First-principles data

With PBEsol on HSE06 geometries, we obtain for a complex of P replacing Si and P replacing C (PSi–PC) in 4H-SiC (P63mc, hexagonal) (4H polytype, charge +1, spin 1/2, on the hexagonal site of C and the quasi-cubic site of Si, about Cs symmetry, nucleus: P with 3 Si at 2.15 to 2.17 Å and 1 P at 2.20 Å, part of the defect, 2.2 Å from the atom with the most spin) (remark: this charge is never the stable one) an atomic spin population (Voronoi partitioning) of 0.074 electrons.
With hybrid DFT (HSE06), we obtain for a complex of an O-site vacancy and W replacing Hf (VO–WHf) in monoclinic HfO2 (P21/c, monoclinic) (charge 0, spin 1, on the O site with 4 Hf at a mean 2.20 Å, about C1 symmetry, nucleus: Hf with 6 O at 2.01 to 2.27 Å, 3.32 Å from the atom with the most spin) an atomic spin population (Voronoi partitioning) of -0.021 electrons, a s-projected spin magnetization within the atom's PAW sphere of -0.001 electrons, an integrated p spin density inside the atomic PAW sphere of -0.001 electrons and a Nd↑ − Nd↓ in the atom's PAW sphere of -0.008 electrons.